monoclinic GaHfZr2N4 in #10
functional: r2SCAN
density of states within about 0.2 eV of the Fermi energy: 0.301 states/eV per atom
Hill shear modulus: 124.4 GPa
aggregate Young's modulus Y (VRH): 319.5 GPa
polycrystalline Poisson's ratio ν (Hill average): 0.284
longitudinal acoustic velocity (polycrystalline average): 6.828 km s⁻¹
S-wave velocity of the polycrystalline material: 3.750 km s⁻¹

rhombohedral TaZrCN in #166
functional: r2SCAN
density of states within about 0.2 eV of the Fermi energy: 0.280 states/eV per atom

orthorhombic TiNb3B4 in #25
functional: LDA
density of states within about 0.2 eV of the Fermi energy: 0.285 states/eV per atom

tetragonal Pt5Cu in #123
functional: PBEsol
density of states within about 0.2 eV of the Fermi energy: 1.537 states/eV per atom

monoclinic Ta2Se3 in #11, +1.5% equibiaxial strain in (100), other strain components zero
functional: HISS
density of states within about 0.2 eV of the Fermi energy: 0.236 states/eV per atom
total energy per atom referenced to zero strain: 6.462 meV atom⁻¹
average in-plane stress (σxx + σyy)/2 (tensile > 0): 3.282 GPa

monoclinic Ni2AuAgPb4 in #10
functional: PBEsol
remark: doubtful
density of states within about 0.2 eV of the Fermi energy: 0.583 states/eV per atom

WSbBi in I4/mmm, +1.6% uniaxial strain along [001]
functional: rev-vdW-DF2
density of states within about 0.2 eV of the Fermi energy: 0.468 states/eV per atom
total energy per atom referenced to zero strain: 0.470 meV atom⁻¹
longitudinal stress in uniaxial tension (+) or compression (−): 0.697 GPa

orthorhombic Ti5In3 in #65
functional: MGGAC
density of states within about 0.2 eV of the Fermi energy: 1.025 states/eV per atom

tetragonal Ti4FeCu3 in #123
functional: LDA
density of states within about 0.2 eV of the Fermi energy: 1.330 states/eV per atom
spin polarisation near the Fermi level: -3.52 %
largest on-site spin moment: 0.390 μ_B

ZrHf4Co in P4/mmm, -1.2% uniaxial strain along [001]
functional: r2SCAN
density of states within about 0.2 eV of the Fermi energy: 1.034 states/eV per atom
total energy per atom referenced to zero strain: 0.401 meV atom⁻¹
longitudinal stress in uniaxial tension (+) or compression (−): -0.917 GPa

L12 TiCo3, uniaxial strain ε = -0.75% along [111]
functional: r2SCAN
remark: doubtful
density of states within about 0.2 eV of the Fermi energy: 0.832 states/eV per atom
Fermi velocity averaged over the Fermi surface: 2.807 10⁵ m/s
spin polarisation near the Fermi level: -92.08 %
largest on-site spin moment: 1.273 μ_B
total energy per atom referenced to zero strain: 0.795 meV atom⁻¹
longitudinal stress in uniaxial tension (+) or compression (−): -2.582 GPa

orthorhombic FePtNi2Si5 in #44
functional: PBEsol
density of states within about 0.2 eV of the Fermi energy: 0.509 states/eV per atom
spin polarisation near the Fermi level: -3.40 %

orthorhombic SbSe in #44
functional: r2SCAN+D3(BJ)
density of states within about 0.2 eV of the Fermi energy: 0.043 states/eV per atom

tetragonal Ti2RuSi2 in #127, uniaxial strain ε = -0.8% along [100]
functional: r2SCAN
density of states within about 0.2 eV of the Fermi energy: 0.538 states/eV per atom
total energy per atom referenced to zero strain: 0.731 meV atom⁻¹
longitudinal stress in uniaxial tension (+) or compression (−): -1.995 GPa

rhombohedral Mg4AuCu2Ga in #166
functional: PBEsol
density of states within about 0.2 eV of the Fermi energy: 0.277 states/eV per atom

tetragonal FeCo2Ge in #123, biaxially strained by +1.6% in the (001) plane
functional: TM
density of states within about 0.2 eV of the Fermi energy: 0.434 states/eV per atom
Fermi velocity averaged over the Fermi surface: 3.929 10⁵ m/s
spin polarisation near the Fermi level: -12.89 %
largest on-site spin moment: 2.832 μ_B